Simulation summary

Mg3HgS2Se2 (space group Pmm2) by BLYP (remark: doubtful) -> mh* (harmonic average over directions) 0.886 m₀